formula	space group	system	theory	average outward displacement of the defect's nearest neighbors [angstrom]	maximum atomic displacement in the host lattice [angstrom]
hafnium titanium niobium silicide HfTi2NbSi8	Pm, no. 6	V_Si× (site 1 of 8), calculated in a cell of 24 atoms	r2SCAN meta-GGA	-0.071	0.402